Simulation summary

compound	system	functional	Cl-Sc distance at the transition state (a bond that the reaction forms) [Å]	Si-F distance at the transition state (a bond that the reaction forms) [Å]	Si-Cl distance at the transition state (a bond that the reaction breaks) [Å]	lower bound on the transition state's imaginary frequency [cm-1]
fivefold site of ScF₃(100)	ligand transfer F* + SiCl(CH3)3 → Cl* + SiF(CH3)3, which hands Cl to a top Sc atom (originally bonded to 5 F), surface area of 1.62 nm² per cell	r2SCAN+rVV10	2.51	2.03	2.49	140